Calculated properties

Within r²SCAN, Fe$_{4}$CoPt$_{2}$Ni (P4mm) is found to have a ΔH$_{f}$ of -0.21 eV/atom.